Calculated properties

- CaZnGa₂ (Cmcm): r2SCAN+rVV10 volume 19 Å³ per atom
- MoSSe (Cm): GFN1-xTB (tight binding) (remark: doubtful: it relaxed to a cell whose proportions differ from the given one's by over 8%) volume 19 Å³ per atom
- GaAlS₃ (Cc), +1.5% uniaxial strain along [001]: PBEsol volume 21 Å³ per atom
- InGa₃P₄ (Pm), at 1.5 GPa: r2SCAN+D3(BJ)-ATM volume 21 Å³ per atom
- InGaN₂ (P3m1), at 6 GPa: vdW-DF-C09 volume 13 Å³ per atom
- KNaCdTe₂ (I-4m2): r2SCAN volume 34 Å³ per atom
- Zr₂GaC (R-3m): PBEsol volume 16 Å³ per atom
- GaAl₂B₂Sb₅ (R3m), -1.5% uniaxial strain along [0001]: vdW-DF2 volume 27 Å³ per atom